## W(110)/rock salt-structured CaO(110) interface
r2SCAN+rVV10 results
remark: this method failed a lab check: a work of adhesion's change between two substrates
work of separation: 1.62 J/m²
work of adhesion (at most twice the metal's surface energy): 1.62 J/m²
contact angle: 126 degrees

## C2/m TiO(20-1) on P63/mmc InGaO3(10-10)
r2SCAN+rVV10 results
shortest distance across: 1.96 Å
interface dipole: -1.17 eV

## Cmce CoGe2(110) on P63mc ZnO(10-10)
r2SCAN+rVV10 results
shortest distance across: 1.87 Å
interface dipole: 0.04 eV

## tetragonal CdSiAs2(110)/tetragonal AlGaAs2(100) [zincblende (110)] heterojunction
r2SCAN+rVV10 with dielectric-dependent hybrid r2SCAN band edges results
remark: not checked against measurements
valence offset (film less substrate): 0.11 eV
conduction offset (film less substrate): -0.21 eV

## bilayer with MoSeS on top of WSeS
r2SCAN+rVV10 with HSE06 band edges results
electron barrier from the lower sheet into the upper: -0.332 eV

## rock-salt NaI(100)/rhombohedral Y6WO12(11-20) heterojunction
r2SCAN+rVV10 with HSE06 band edges results
valence offset (film less substrate): 0.51 eV
conduction offset (film less substrate): 0.56 eV

## cubic ScAl3(111)/cubic MgRh2O4(111) interface
r2SCAN+rVV10 results
remark: this method failed a lab check: work of separation
work of separation: 3.29 J/m²

## P42/mnm RuO2(100) on Fd-3m Bi2Sn2O7(110)
r2SCAN+rVV10 with HSE06 band edges results
remark: this method failed a lab check: a barrier's change between two metals on one substrate
hole barrier: 2.14 eV

## C2/m As2Te3(100) on P63mc GaN(10-10)
r2SCAN+rVV10 results
work of separation: 0.38 J/m²
shortest distance across: 2.59 Å
interface dipole: -0.51 eV

## rhombohedral Bi3Se4(0001)/cubic Xe(111) interface
r2SCAN+rVV10 results
remark: this method failed a lab check: work of separation
work of separation: 0.17 J/m²

## RuB2 on AlGaAs2(001)
r2SCAN meta-GGA results
interface energy: 1.60 J/m²

## hexagonal Hf2S(10-12)/monoclinic ScTaO4(11-1) interface
r2SCAN+rVV10 results
remark: this method failed a lab check: work of separation
work of separation: 2.52 J/m²

## TiSi2(111) [Fddd]/cubic Ca3SnO(100) interface
r2SCAN+rVV10 results
remark: this method failed a lab check: work of separation
work of separation: 1.17 J/m²

## N in place of As or P at the interface of In0.5Al0.5As on InP(001), 1.43×10¹⁴ per cm²
HSE06 hybrid DFT results
energy relative to the main interface site (in place of P, in the interior of InP): 0.32 eV
energy relative to the main interface site (in place of As, in the first atomic layer of In0.5Al0.5As): 0.00 eV
energy relative to the main interface site (in place of As, in the interior of In0.5Al0.5As): -0.24 eV

## Cu(001)/delafossite-structured CuAlO2(01−12) interface
r2SCAN+rVV10 with HSE06 band edges results
electron barrier: 1.73 eV

## fcc Pb(100)/trigonal GeO2(10-11) interface
r2SCAN+rVV10 results
remark: this method failed a lab check: work of separation
work of separation: 0.90 J/m²

## amorphous Ti0.8Sc0.2O1.9 on Si
dielectric-dependent PBE0 results
remark: a learned potential made the glass; this method failed its lab check
theoretical insulator gap: 4.771 eV

## Sb(0001)/tugarinovite-structured WO2(100) interface
r2SCAN+rVV10 results
work of separation: 0.66 J/m²
work of adhesion (at most twice the metal's surface energy): 0.60 J/m²
contact angle: 0 degrees
spacing: 2.25 Å

## cubic Sr3SnO(110)/cubic InAs(110) Schottky contact
r2SCAN+rVV10 with HSE06 band edges results
remark: this method failed a lab check: a barrier's change between two metals on one substrate
electron barrier: -0.59 eV
hole barrier: 0.88 eV

## ZnSe(001) covered by IrSi
r2SCAN with HSE06 band edges results
remark: this method failed a lab check: a barrier's change between two contacts on one III–V crystal; this method failed a lab check: a barrier's change between two nitrides or other such compounds on Si or Ge
electron barrier: 2.02 eV
hole barrier: 0.27 eV

## Nb(110) on AlN(10−10) (wurtzite structure)
r2SCAN+rVV10 results
remark: this method failed its lab check
work of separation: 3.06 J/m²
work of adhesion (at most twice the metal's surface energy): 3.06 J/m²
contact angle: 76 degrees

## hexagonal Sc5Si3(10-10)/cubic BaNbO3(110) interface
r2SCAN+rVV10 results
work of separation: 2.24 J/m²
shortest distance across: 2.02 Å
contact potential: 0.12 eV

## trigonal CaSb2O6(10-11)/rhombohedral TlErS2(0001) heterojunction
r2SCAN+rVV10 with HSE06 band edges results
remark: 4f levels left out
valence offset (film less substrate): -4.59 eV
conduction offset (film less substrate): -1.60 eV

## Na(110) on ZrSi(210) (FeB structure)
r2SCAN+rVV10 results
work of separation: 0.99 J/m²
work of adhesion (at most twice the metal's surface energy): 0.53 J/m²
contact angle: 0 degrees
spacing: 2.41 Å